Simulation summary

formula & system & theory & remark & result \\
\hline
Si(001) 2×1 surface without co-adsorbates & reaction I* + H* → HI(g) (recombinative desorption) at the two atoms of one dimer (Si-I and Si-H), A = 2.36 nm² per surface cell & HSE06-D3(BJ)//r2SCAN+rVV10 & r2SCAN+rVV10 missed its lab check on barriers; no saddle was found & ΔE‡ 3.09 eV \\
amorphous SiO2 with an areal OH density of 4.1 groups/nm² & reaction O-H* + (O)2SiHCl* → (O)3SiH* + HCl (later ligand exchange; following O-H* + SiHCl3 → O-SiHCl2* + HCl and then O-H* + O-SiHCl2* → (O)2SiHCl* + HCl; the grafted Si is bonded to two O of the surface), A = 1.45 nm² per surface cell & rev-vdW-DF2//r2SCAN+rVV10 & r2SCAN+rVV10 missed its lab check on barriers; may be largely strain; one patch of a glass that a learned potential made & ΔE‡ 2.02 eV; reverse barrier from the adsorbed products 0.40 eV \\
β-Si3N4(0001) with mixed NH2 (6.0 per nm²) and NH (6.0 per nm²) termination & reaction N-SiH(NMe2)2* + H → N-SiH(NMe2)* + HNMe2 (ligand's removal by a hydrogen atom; following N-H* + SiH(NMe2)3 → N-SiH(NMe2)2* + HNMe2; the grafted Si is bonded to one NH of the surface), A = 1.50 nm² per surface cell & rev-vdW-DF2//r2SCAN+rVV10 & not checked against measurements; the saddle covers only part of the step & activation energy from the adsorbed state 0.09 eV; ΔE‡ measured from the infinitely separated reactants -0.19 eV; reverse barrier from the adsorbed products 0.18 eV; overall energy barrier including desorption (largest rise from any state to a later one) 0.22 eV \\